Mg2O5Sc2 (Cmcm, No. 63) | r2SCAN | ΔHf: -3.41 eV atom⁻¹
Y13HfGe7Se7 (R3) | HSE06 | ΔHf: -1.53 eV atom⁻¹